crystal & symmetry & theory & result \\
\hline
In2CdBr4 & Pbam & r2SCAN+rVV10 shifted to the HSE06 gap & static refractive index n(0) 2.24; ε_inf 5.03; real refractive index (589 nm) 2.41; long-wavelength birefringence 0.071; birefringence at a wavelength of 589 nm 0.103; photon energy hν at the 1 per micron onset of direct absorption 2.65 eV \\
Li2RbF3 & I4/mmm & r2SCAN shifted to the HSE06 gap & static refractive index n(0) 1.43; ε_inf 2.06; real refractive index (589 nm) 1.44; long-wavelength birefringence 0.006; birefringence at a wavelength of 589 nm 0.007; V-number 110 \\
CdCuRbSe2 & Cmme & r2SCAN+rVV10 shifted to the HSE06 gap & static refractive index n(0) 2.26; ε_inf 5.12; real refractive index (589 nm) 2.39; long-wavelength birefringence 0.014; birefringence at a wavelength of 589 nm 0.021; V-number 13 \\
Sn3BaS4 & Pm & r2SCAN+rVV10 shifted to the HSE06 gap & static refractive index n(0) 3.13; ε_inf 9.80; real refractive index (589 nm) 3.85; long-wavelength birefringence 0.265; birefringence at a wavelength of 589 nm 0.748; photon energy hν at the 1 per micron onset of direct absorption 1.28 eV \\
Na3SbO4 & P2/c & r2SCAN shifted to the HSE06 gap & static refractive index n(0) 1.72; ε_inf 2.97; real refractive index (589 nm) 1.75; long-wavelength birefringence 0.049; birefringence at a wavelength of 589 nm 0.054; V-number 35 \\
InZn2AgTe4 & I-42m & r2SCAN+rVV10 shifted to the HSE06 gap & static refractive index n(0) 2.86; ε_inf 8.20; real refractive index (589 nm) 3.30; long-wavelength birefringence 0.006; birefringence at a wavelength of 589 nm 0.034; photon energy hν at the 1 per micron onset of direct absorption 1.59 eV \\
MgCs6Cl8 & Fm-3m & r2SCAN+rVV10 shifted to the HSE06 gap & static refractive index n(0) 1.55; ε_inf 2.41; real refractive index (589 nm) 1.57; V-number 49; photon energy hν at the 1 per micron onset of direct absorption 5.58 eV; calculated absorption onset relative to the band gap 0.12 eV \\
Li2CaNpBr8 & P-1 & r2SCAN+rVV10 shifted to the HSE06 gap & static refractive index n(0) 1.83; ε_inf 3.36; real refractive index (589 nm) 1.89; long-wavelength birefringence 0.065; birefringence at a wavelength of 589 nm 0.083; V-number 19 \\